DFT results

WC predicts that a freestanding sheet of Cu₂WS₂Se₂ has a calculated band gap of 1.39 eV.
LAK gives SnPbGe₂ (space group Pmn2₁, no. 31) a calculated band gap of 0.00 eV.